{"compound": "Cu3GdO3", "space_group": "P2/c", "method": "r2SCAN+rVV10", "density [g/cm³]": 6.82, "energy above competing phases [meV/atom]": 57, "cohesive energy [eV/atom]": 5.25}
{"compound": "Zn5Ta3Ba", "space_group": "P-3m1", "method": "r2SCAN", "density [g/cm³]": 8.70, "energy above competing phases [meV/atom]": 40, "cohesive energy [eV/atom]": 3.83, "states at Fermi level [per eV per atom]": 0.49}
{"compound": "NiPdGe", "space_group": "P-62m", "method": "r2SCAN", "shear modulus [GPa]": 54, "Young's modulus [GPa]": 146}
{"compound": "ScMn2NaO4", "space_group": "R-3m", "method": "r2SCAN+U, by a search for non-collinear orders", "net moment with spins free to turn [μB per formula unit]": 0.00}